With r²SCAN+D3(BJ), we obtain for the neutral point defect H_i in WMo3S6Se2 (Imm2) (cell size N_atoms = 24) a largest shift of a host atom of 0.077 Å.
Calculations on the neutral point defect Al_i in In5AlAs6 (P-1) (cell size N_atoms = 36) with r2SCAN yield a largest shift of a host atom of 0.497 Å.
With r2SCAN, we obtain for a neutral O interstitial in K2NaInBr4 (P2/m) (32-atom cell) a largest shift of a host atom of 0.694 Å.
With r2SCAN, we obtain for the neutral point defect H_i in α-cristobalite GeO2 (P41212) (cell size N_atoms = 24) a largest shift of a host atom of 0.327 Å.
Calculations on a neutral Kr interstitial in RbLi2SbSe4 (I-42m) (64-atom cell) with r2SCAN yield a largest shift of a host atom of 0.773 Å.
Calculations on the neutral point defect H_i in VS (P-6m2) (cell size N_atoms = 36) with r2SCAN yield a largest shift of a host atom of 0.049 Å.
With r2SCAN, we obtain for the neutral point defect H_i in HfNi6Si4 (P-6m2) (cell size N_atoms = 33) a largest shift of a host atom of 0.118 Å.
Calculations on the neutral point defect Va_O (site 2 of 4) in MnVP2O8F2 (P-1) (cell size N_atoms = 28) with HSE06 yield a largest shift of a host atom of 1.369 Å.
With r2SCAN, we obtain for the neutral point defect Au_i in LaAu9Zn3 (P-1) (cell size N_atoms = 26) a largest shift of a host atom of 2.358 Å.
Calculations on the neutral point defect H_i in LiYB4H16 (P-42m) (cell size N_atoms = 44) with r²SCAN+D3(BJ) yield a largest shift of a host atom of 0.115 Å.
With r2SCAN, we obtain for the neutral point defect Cu_i in Pb4SnTe5 (Immm) (cell size N_atoms = 30) a largest shift of a host atom of 0.256 Å.
Calculations on the neutral point defect Cu_i in CsBiO2 (C2/c) (cell size N_atoms = 32) with HSE06 yield a largest shift of a host atom of 1.171 Å.
With r2SCAN, we obtain for the neutral point defect H_i in InGa2P3 (P3m1) (cell size N_atoms = 36) a largest shift of a host atom of 0.496 Å.
With r2SCAN, we obtain for the neutral point defect B_i in FeCo5Al6 (Cmmm) (cell size N_atoms = 36) a largest shift of a host atom of 0.288 Å.
Calculations on the neutral point defect H_i in LiBaInCl6 (P312) (cell size N_atoms = 27) with HSE06 yield a largest shift of a host atom of 0.914 Å.
With r2SCAN, we obtain for a neutral Sr interstitial in BaSrMg4 (F-43m) (24-atom cell) a largest shift of a host atom of 1.446 Å.